(110) Nb3Ni2 surface in I4/mmm, d_slab = 9.0 Å / AM05 / DOS near EF (about ±0.2 eV): 1.159 states/eV per atom
(110) Y2ScAg surface in P4/mmm, d_slab = 9.9 Å / EV93 / DOS near EF (about ±0.2 eV): 1.500 states/eV per atom
Nb4W3, (0001) film, approx. thickness: 13 Å, orientation: {111} (parent cubic basis), substitution: Cr for outermost W / HSE (remark: doubtful) / DOS near EF (about ±0.2 eV): 0.644 states/eV per atom
(110) Rh4PdAl5 surface in P4/mmm, d_slab = 4.2 Å / rev-vdW-DF2 / DOS near EF (about ±0.2 eV): 0.620 states/eV per atom
(110) V5Ir4Pt surface in P4/mmm, d_slab = 7.7 Å / HSE / DOS near EF (about ±0.2 eV): 0.792 states/eV per atom
FeB2, (10-10) film, around 10 Å in thickness / GGA-PBEsol / DOS near EF (about ±0.2 eV): 0.402 states/eV per atom / spin polarization near EF: -8.10 % / largest local spin magnetic moment μ_spin: 0.796 μB
(10-10) V2W7 surface in P-3m1, d_slab = 7.6 Å / GGA-PBEsol / DOS near EF (about ±0.2 eV): 0.854 states/eV per atom
(010) Sc3NiZn2 surface in Cmmm, d_slab = 20.6 Å / WC / DOS near EF (about ±0.2 eV): 0.830 states/eV per atom
(101) epsilon-Ti2N surface in P42/mnm, d_slab = 10.2 Å / r²SCAN / DOS near EF (about ±0.2 eV): 0.890 states/eV per atom
YNbSi in I4/mmm / BEEF-vdW / DOS near EF (about ±0.2 eV): 1.130 states/eV per atom
Au3AgCu2 in P4/mmm / r²SCAN / DOS near EF (about ±0.2 eV): 0.278 states/eV per atom
(101) Mg4Pd5Bi surface in P4/mmm, d_slab = 9.5 Å / r²SCAN / DOS near EF (about ±0.2 eV): 0.437 states/eV per atom
MgSc2Ir in P4/mmm / rev-vdW-DF2 / DOS near EF (about ±0.2 eV): 0.644 states/eV per atom
Zr2Ti2VN5 in I4mm, (110) surface, 8.7 Å film / HSE / DOS near EF (about ±0.2 eV): 0.233 states/eV per atom
(001) GaAl2PAs2 surface in Immm, d_slab = 17.0 Å / r2SCAN+D3(BJ) / DOS near EF (about ±0.2 eV): 0.326 states/eV per atom
Pd3Cu in P63/mmc / r²SCAN / DOS near EF (about ±0.2 eV): 1.129 states/eV per atom
LaScTiIr2 in I-4m2 / vdW-DF / DOS near EF (about ±0.2 eV): 0.971 states/eV per atom
(100) Mg4In3Ga2 surface in C2/m, d_slab = 9.2 Å / r²SCAN (remark: doubtful) / DOS near EF (about ±0.2 eV): 0.463 states/eV per atom
CoPd, (0001) film, approx. thickness: 8 Å, orientation: {111} (parent cubic basis), substitution: Ru for outermost Pd / GGA-PBEsol / DOS near EF (about ±0.2 eV): 1.723 states/eV per atom / spin polarization near EF: -6.72 % / largest local spin magnetic moment μ_spin: 1.632 μB
NiAl5, (110) film, around 8 Å in thickness / LDA / DOS near EF (about ±0.2 eV): 0.447 states/eV per atom
YScIrNi in F-43m, (110) surface, 9.2 Å film / r²SCAN / DOS near EF (about ±0.2 eV): 0.578 states/eV per atom
Zr2AgIn in P4/mmm / vdW-DF-C09 / DOS near EF (about ±0.2 eV): 0.798 states/eV per atom / Fermi-surface average of vF: 3.817 10⁵ m/s
(010) ordered PtGe0.5Si0.5 surface in Pmc21, d_slab = 12.0 Å / GGA-PBEsol / DOS near EF (about ±0.2 eV): 0.443 states/eV per atom
MoNi5 in Cmmm / r²SCAN / DOS near EF (about ±0.2 eV): 0.877 states/eV per atom